Computed values

According to r2SCAN, Cr3 In1 S8 Zn2 (space group R-3m, no. 166) has an EFG Vzz (Zn) of 0.086 ×10²¹ V/m², an EFG asymmetry parameter η at the Zn site of 0.00, a magnitude of CQ(Zn) of 0.253 MHz, a highest pure quadrupole resonance frequency of zinc of 0.076 MHz, an EFG Vzz (In) of -1.61 ×10²¹ V/m² and an EFG asymmetry parameter η at the In site of 0.00.
According to r2SCAN+rVV10, Bi1 Sb3 Te4 Y8 (space group R-3m, no. 166) has an EFG Vzz (Bi) of 2.99 ×10²¹ V/m², an EFG asymmetry parameter η at the Bi site of 0.00, a magnitude of CQ(Bi) of 30.5 MHz, a highest pure quadrupole resonance frequency of bismuth of 5.08 MHz, an EFG Vzz (Sb) of 1.57 ×10²¹ V/m² and an EFG asymmetry parameter η at the Sb site of 0.09.
According to r2SCAN, N3 Sc2 Zr1 (space group P-3m1, no. 164) has an EFG Vzz (Sc) of 0.20 ×10²¹ V/m², an EFG asymmetry parameter η at the Sc site of 0.00, a magnitude of CQ(Sc) of 1.08 MHz, a highest pure quadrupole resonance frequency of scandium of 0.232 MHz, an EFG Vzz (Zr) of -0.76 ×10²¹ V/m² and an EFG asymmetry parameter η at the Zr site of 0.00.
At the r2SCAN+rVV10 level, ordered K0.2Na0.8Br (space group C2/m, no. 12) shows an EFG Vzz (K) of 0.68 ×10²¹ V/m², an EFG asymmetry parameter η at the K site of 0.43, a magnitude of CQ(K) of 0.998 MHz and a highest pure quadrupole resonance frequency of potassium of 0.514 MHz.
At the r2SCAN level, ordered Hf0.5Zr0.5Ga3 (space group P4/mmm, no. 123) shows an EFG Vzz (Zr) of 0.82 ×10²¹ V/m², an EFG asymmetry parameter η at the Zr site of 0.00, a magnitude of CQ(Zr) of 3.48 MHz and a highest pure quadrupole resonance frequency of zirconium of 1.05 MHz.
At the r2SCAN+U level, Al1 Cs1 Cu1 F6 (space group Imma, no. 74) shows an EFG Vzz (Cs) of 3.97 ×10²¹ V/m², an EFG asymmetry parameter η at the Cs site of 0.14, a magnitude of CQ(Cs) of 0.329 MHz, a highest pure quadrupole resonance frequency of cesium of 0.070 MHz, an EFG Vzz (Cu) of 30.3 ×10²¹ V/m² and an EFG asymmetry parameter η at the Cu site of 0.04.
At the r2SCAN+rVV10 level, Pu1 S2 Tl1 (space group P63/mmc, no. 194) shows an EFG Vzz (Tl) of -6.63 ×10²¹ V/m², an EFG asymmetry parameter η at the Tl site of 0.01, an EFG Vzz (S) of 1.50 ×10²¹ V/m², an EFG asymmetry parameter η at the S site of 0.59, a magnitude of CQ(S) of 2.52 MHz and a highest pure quadrupole resonance frequency of sulfur of 1.33 MHz.
At the r2SCAN level, Li4Ce3Ge4 (space group Immm) shows an EFG Vzz (Li) of 0.05 ×10²¹ V/m², an EFG asymmetry parameter η at the Li site of 0.79, a magnitude of CQ(Li) of 0.044 MHz and a highest pure quadrupole resonance frequency of lithium of 0.024 MHz.
At the r2SCAN level, YNiAl (space group Pbcm) shows an EFG Vzz (Y) of -4.13 ×10²¹ V/m², an EFG asymmetry parameter η at the Y site of 0.58, an EFG Vzz (Ni) of -1.53 ×10²¹ V/m², an EFG asymmetry parameter η at the Ni site of 0.63, a magnitude of CQ(Ni) of 5.98 MHz and a highest pure quadrupole resonance frequency of nickel of 3.18 MHz.
At the r2SCAN level, C1 Ga1 Mg1 Sc2 (space group P4/mmm, no. 123) shows an EFG Vzz (C) of 2.30 ×10²¹ V/m² and an EFG asymmetry parameter η at the C site of 0.00.
At the r2SCAN level, Ag1 La2 Sn1 (space group P21/m, no. 11) shows an EFG Vzz (Ag) of 15.1 ×10²¹ V/m², an EFG asymmetry parameter η at the Ag site of 0.32, an EFG Vzz (Sn) of 3.12 ×10²¹ V/m² and an EFG asymmetry parameter η at the Sn site of 0.15.
At the r2SCAN+U+rVV10 level, Cl5 Cu1 Pd1 Tl1 (space group C2/c, no. 15) shows an EFG Vzz (Tl) of 13.0 ×10²¹ V/m², an EFG asymmetry parameter η at the Tl site of 0.04, an EFG Vzz (Cu) of 1.54 ×10²¹ V/m², an EFG asymmetry parameter η at the Cu site of 0.71, a magnitude of CQ(Cu) of 8.19 MHz and a highest pure quadrupole resonance frequency of copper of 4.43 MHz.